First-principles data

Ba2 Ga3 Sn5 (C222, orthorhombic) by HSEsol → density of states within about 0.4 eV of the Fermi energy 0.342 states/eV per atom
Ge1 Ni5 Si1 (P4/mmm, tetragonal), Zn incorporated on the Ge sublattice, 1 in 4 by r²SCAN → cell parameter a 3.626 Å, unit-cell edge length c 6.111 Å, mean distance between the dopant and its 12 nearest neighbours 2.522 Å, per-atom volume change ΔV/V_0 0.044 %
Ba2 Mg1 Sr1 (110) (P4/mmm, tetragonal), 15.3 Å film by HSE (remark: doubtful: it includes the strain energy of another functional's geometry) → γ_surf 0.36 J m-2
Al6 Bi1 Ga2 P6 Sb1 (Cm, monoclinic) by SevenNet-l3i5 (machine-learned potential) → transverse sound velocity v_t of the polycrystalline aggregate 2.860 km/s, Debye characteristic temperature from elastic data 333.6 K
Al2 Fe3 W2 (R3m, rhombohedral), Ru incorporated on the Fe sublattice (site 3 of 3), 1 in 12 by GGA-PBEsol → computed energy gap between occupied and unoccupied states 0.000 eV
Hf1 S3 Se3 Sn2 (R3, rhombohedral), two-dimensional (2D) nanosheet, 2 layers by HSE06+D3 (remark: doubtful) → VBM depth below vacuum 6.52 eV
As3 Ga1 Ir4 La2 (P-4m2, tetragonal) by HSE03 → density of states within about 0.4 eV of the Fermi energy 0.429 states/eV per atom
Ga1 In3 S2 Se2 (Pm, monoclinic), P incorporated on the S sublattice (site 1 of 4), 1 in 8 by r²SCAN+rVV10 → substitution energy E_sub 1.95 eV
Si1 Sn1 (P63/mmc, hexagonal) by r²SCAN → mass density 4.500 g/cc, ⟨d_NN⟩ 2.473 Å, cell parameter a 4.247 Å, unit-cell edge length c 13.87 Å, average bond length from Si to its 4 closest atoms 2.538 Å
Mg1 S7 Te1 Zn7 (P1, triclinic), Bi incorporated on the Zn sublattice (site 3 of 7), 1 in 14 by BLYP (remark: doubtful: it includes the strain energy of another functional's geometry) → substitution energy E_sub 3.08 eV
Br2 H1 Tl1 (I4/mcm, tetragonal) by TASK → conduction-band effective mass 0.40 mₑ
Ag1 Au3 Sb4 Sn4 (P-43m, cubic) by optB88-vdW → formation energy 0.07 eV/atom